Simulation summary

| Formula | Symmetry | Case | Method | Remark | Work function φ [eV] |
|---|---|---|---|---|---|
| manganese monoantimonide | P6_3/mmc, No. 194 | (11-20) slab, film 8.0 angstroms in thickness | PBE | - | 4.1 |
| zirconium disilicide | - | (001)-oriented film, roughly 9 Å in thickness, outermost Zr sites occupied by Ta | PBE | - | 4.5 |
| Ir2Pd | I4/mmm, No. 139 | (100) slab, film 4.1 angstroms in thickness | PBEsol | - | 5.0 |
| ordered MnSi0.5Ge0.5 | P2_1, No. 4 | (001) slab, film 13.8 angstroms in thickness | r2SCAN | doubtful | 4.5 |
| SiO2 | - | (110) film, about 12 Å thick, with Se for the outermost O | PBE | - | 3.3 |
| Al4C2Si | R-3m, No. 166 | (11-20) slab, film 5.3 angstroms in thickness | vdW-DF-cx | - | 4.1 |
| Nb4C3 | R-3m, No. 166 | (11-20) slab, film 6.2 angstroms in thickness | PBE | - | 3.6 |
| PdNiSi2 | Pmn2_1, No. 31 | (100) slab, film 8.5 angstroms in thickness | PBE | - | 4.7 |